Simulation summary

Formula  System  Method  Remark  Equilibrium charge state for EF = E_VBM of a-In3GaZn2O8 [e]  Most stable charge state when EF lies at the CBM of a-In3GaZn2O8 [e]
interstitial O atom in the vicinity of the a-HfO2/a-In3GaZn2O8 interface  5.9 Å from interface 1 in a-HfO2, coordinated by 2 Hf and 1 O in the +2 charge state and by 3 Hf in the -2 charge state  r2SCAN meta-GGA  one site in one model; shallow levels aren't counted; includes a wider rearrangement of the stack; the defect moves or rebonds away from this site  0.00  -2
Mg on In's site near the interface of amorphous Al2O3 on amorphous In3GaZn2O8  2.4 Å into the amorphous In3GaZn2O8 from interface 1  r2SCAN meta-GGA  one site in one model; shallow levels aren't counted; includes a wider rearrangement of the stack  1  -1